{"formula": "monoclinic arsenic telluride", "case": "Pb incorporated on the As sublattice, 4i Wyckoff site, 3 Te neighbours, mean distance 2.67 Å", "xc": "HSE06", "distance from the Pb atom to its nearest neighbour, Te (charge +1) [Å]": 3.03, "displacement of the Pb atom from the lattice site (charge +1) [Å]": 0.82, "distance from the Pb atom to its nearest neighbour, Te (charge -1) [Å]": 2.99, "displacement of the Pb atom from the lattice site (charge -1) [Å]": 0.52}